Calculated properties

With DFT-HSE06, we obtain for Bi2Fe4O9 (Pbam) a theoretical minimum direct band gap of 3.60 eV, a D_calc of 6.36 g cm⁻³ and an energy relative to competing phases of -17 meV atom⁻¹. When it is measured, the density is 6.51 g/cm³ (orthorhombic, ceramic). When Bi2Fe4O9 (Pbam) is measured, the smallest direct gap is 2.8 eV (film, optical).
Calculations on a neutral Ca vacancy in CaPtAs (I41md) with DFT-r2SCAN yield a change in total supercell magnetisation on introducing a vacancy of 0.00 μ_B.
With HSEsol, we obtain for Pd8AgCs15I16Cl32 (Cm, no. 8) a ΔHf of -1.18 eV atom⁻¹.
Calculations on AgKGeF6 (P321, no. 150) with DFT-HSE06 yield a mean atomic volume of 17.2 Å³/atom.
With DFT-r2SCAN, we obtain for AcB2C(0001) (R-3m, no. 166) an E_surf of 1.31 J/m2.
With DFT-r2SCAN, we obtain for Mo2GeN (P63/mmc) a ΔHf of -0.05 eV atom⁻¹.
With DFT-r2SCAN, we obtain for IrLu2O6 (P4_2/mnm, no. 136) a D_calc of 9.16 g cm⁻³, an energy relative to competing phases of 60 meV atom⁻¹ and an atomisation energy per atom of 6.07 eV atom⁻¹.
With DFT-r2SCAN, we obtain for Ru5Si (P-62m) a ΔHf of -0.03 eV atom⁻¹.
Calculations on the (100) surface of Zn2Ti3O8 (P4332) with DFT-r2SCAN (remark: on (100), C next to Zn, H to O and Zn) yield a r2SCAN CH4(g) dissociative chemisorption barrier of 1.11 eV, a dissociation barrier of adsorbed CH4 (r2SCAN) of 1.28 eV and an ETS for CH4 dissociation in r2SCAN of 1.11 eV.
With DFT-r2SCAN, we obtain for MoCu2O4 (I-4, no. 82) a mean atomic volume of 13.8 Å³/atom.
With band alignment in G0W0 (on r²SCAN's bands), we obtain for the (001) surface of Ca2Y2HfSi3O13 (P-1) a G0W0 ionization potential of the most stable surface of 6.61 eV and a one-shot GW electron affinity at the most stable facet of -0.04 eV.
With HSE06 (on a learned potential's structures, which DFT didn't relax again where its forces were small, with any size correction from that potential's own relaxations, and in HSE06's lattice), we obtain for CaMnO3 (Pnma) (ion: H, by: interstitial, directions: 3) an energy barrier for interstitial hydrogen migration in three dimensions with the HSE06 hybrid functional of 0.43 eV.
Calculations on Ag2Te4O11 (Pmmn, no. 59) with DFT-r2SCAN yield a ΔHf of -0.83 eV atom⁻¹.
With DFT-r2SCAN, we obtain for Mo36Se43 (P3, no. 143) a K0 of 34 GPa.
Calculations on Ba4Sr4Y4Al3SiO17N2F (Pm) with DFT-r2SCAN yield a D_calc of 5.51 g cm⁻³ and an atomisation energy per atom of 6.11 eV atom⁻¹.
Calculations on copper(II) chromate (P-1, no. 2) with r²SCAN+U+rVV10 yield a ΔHf of -1.32 eV atom⁻¹.